tetragonal ordered Mg0.5Zn0.5F2 (#141), at the lattice parameters of CdZnF4
functional: GGA-PBE
mean nearest-neighbour distance: 2.285 Å
mean bond length between the Mg site and its 8 nearest neighbours: 2.282 Å

rhombohedral GaIn2AlO6 (#146)
functional: MACE-MPA-0 (machine-learned potential)
V/N: 11.2 Å³ per atom